Compound, Symmetry, Case, Method, Result
cubic Rb3GaF6, #225, -, HSE, calculated band gap 8.26 eV
hexagonal LaCo3GeC, #191, without spin polarization, r²SCAN, volume 12.8 Å³/atom